According to harmonic transition-state theory on rev-vdW-DF2, the dissociation step *CH3NH → *CH3 + *NH on the (10-15) facet of Ru (remark: this method missed its lab check on barriers) has a log10(kf/s⁻¹) at 200 °C of -2.0, a log10(kf/s⁻¹) at 300 °C of 0.7, a log10(kf/s⁻¹) at 400 °C of 2.6 and a base-10 logarithm of the per-site reverse rate constant in s⁻¹ at 300 °C and unit coverages of -4.5.

At the harmonic transition-state theory on rev-vdW-DF2 level, the reaction CC(O)CC(C)O* → CC(C)O* + CCO* on Mo(321) (remark: this method missed its lab check on barriers) shows a log10(kf/s⁻¹) at 200 °C of 1.5, a log10(kf/s⁻¹) at 300 °C of 3.7, a log10(kf/s⁻¹) at 400 °C of 5.2 and a base-10 logarithm of the per-site reverse rate constant in s⁻¹ at 300 °C and unit coverages of 1.0.

At the harmonic transition-state theory on RPBE//rev-vdW-DF2 level, the reaction Rh(acac)(cod)* + O* → Rh(cyclo[CCH2CH2CHCHCH2CH2CH])(acac)* + OH* on Rh(211) (acac: acetylacetonate, cod: 1,5-cyclooctadiene) shows a log10 k_fwd (s⁻¹ per site, unit coverages) at 200 °C of 1.1, a log10 k_fwd (s⁻¹ per site, unit coverages) at 300 °C of 3.3, a log10 k_fwd (s⁻¹ per site, unit coverages) at 400 °C of 4.8 and a base-10 logarithm of the per-site reverse rate constant in s⁻¹ at 300 °C and unit coverages of -4.5.

At the harmonic transition-state theory on r2SCAN+rVV10//rev-vdW-DF2 level, acac* + N2H4* → Hacac* + NH2NH* on Ir(111) (Hacac: acetylacetone (enol), acac: acetylacetonate) (remark: the same calculation in rev-vdW-DF2 missed its lab check on barriers) shows a log10 k_fwd (s⁻¹ per site, unit coverages) at 200 °C of 11.8, a log10 k_fwd (s⁻¹ per site, unit coverages) at 300 °C of 11.9, a log10 k_fwd (s⁻¹ per site, unit coverages) at 400 °C of 12.0 and a base-10 logarithm of the per-site reverse rate constant in s⁻¹ at 300 °C and unit coverages of 10.0.